Simulation summary

- hexagonal AsIn<sub>3</sub>P<sub>2</sub> (P6<sub>3</sub>mc, hexagonal): PET-MAD-S 1.6+D3(BJ) (machine-learned potential) Voigt–Reuss–Hill shear modulus 28.12 GPa, aggregate Young's modulus Y (VRH) 73.61 GPa, elastic tensor component C<sub>11</sub> 104.1 GPa, elastic tensor component C<sub>12</sub> 49.72 GPa, elastic tensor component C<sub>13</sub> 36.03 GPa, elastic tensor component C<sub>33</sub> 126.2 GPa